First-principles data

SiF2CH3 adsorbed on Si-terminated tetragonal MoSi2(112) precovered with 14.5 F per nm², 1.24 nm² cell
functional: r²SCAN+rVV10//rev-vdW-DF2
remark: the same calculation in rev-vdW-DF2 missed its lab check on clean surfaces; the surface itself rearranges; the layer rearranges into a higher form than its reference, and a lower one may exist; an adsorbed state may be short-lived; the layer has a lower arrangement that the search missed; may include a further rebuilding of the surface
formation energy referenced to gas-phase CH4, SiH4, HF and H2: -2.19 eV
change in E_ads with respect to the pristine surface (positive = less strongly bound): 1.20 eV

glassy SiO2, one Cl2 molecule, bottleneck of one cell, ring = 9 Si + 9 O, d(bottleneck center–nearest atom) = 2.46 Å in the unperturbed host, guest–host d_min = 2.85 Å for Cl···O
functional: r²SCAN+rVV10
remark: a learned potential made the glass
jump distance: 2.2 Å
max. net displacement of a matrix atom in the diffusion jump: 0.2 Å
energy barrier for that single jump from its higher-energy side at coarser settings: 0.18 eV
hopping barrier for that one jump from its deeper minimum, using coarser settings: 0.36 eV

SiCl(CH3)3 + Si2H6 → SiHCl(CH3)2 + CH3SiH2SiH3 (gas-phase ligand exchange)
functional: r²SCAN-D4//ωB97X-D3(BJ)
remark: not checked against measurements
H(products) − H(reactants) at 298 K: 13.5 kJ mol⁻¹

Cl-loss channel forming Si(SiCl3)Cl2⁻ in DEA to gaseous Si2Cl6
functional: PBE0-D3(BJ)//ωB97X-D3(BJ)
remark: not checked against measurements
thermodynamic threshold (T = 0 K): 1.48 eV

amorphous InGaZnO4 of low density (5.53 g/cm³), H atom (neighbours In at 1.83 Å (which has 4 O), In at 2.13 Å (4 O); nearest O at 2.55 and 2.58 Å) at an O vacancy holding two H (charge +2; as one H on metal and a hydroxyl; the missing O was bonded to 2 In and 2 Zn; nearest metals In at 1.9 Å, In at 2.1 Å, Zn at 2.4 Å, Zn at 3.1 Å and Ga at 3.6 Å)
functional: HSE06 on r²SCAN geometries
remark: such values missed their lab check, which had only other elements; a learned potential made the glass
²H QCC (C_Q): 0.054 MHz
EFG tensor asymmetry: 0.05

α-aluminium oxide (R-3c, No. 167), Pd_i center, at the chemical-potential limit giving the lowest formation energy, Δμ(Pd) = 0 eV (elemental reference)
functional: r²SCAN with HSE06 band edges
remark: a lower state may be missing; an unsure finite-size correction; not checked against measurements
formation energy at the VBM for charge state +2: 1.75 eV

reaction ScCpCl* → Sc(Cp)* + Cl* on Al/Sc-terminated Al3Sc(111)
functional: rev-vdW-DF2
remark: this method puts whole depositions too far uphill
energy of reaction with all species adsorbed separately: 0.72 eV

gas-phase reaction SnMe3Et → SnMe2Et + Me
functional: a collision-limit estimate on r²SCAN-D4//PBE0-D3(BJ)
remark: not checked against measurements
upper bound on log10(k∞/s⁻¹) at 200 °C: -10.9
upper bound on log10(k∞/s⁻¹) at 300 °C: -5.8
upper bound on log10(k∞/s⁻¹) at 400 °C: -2.2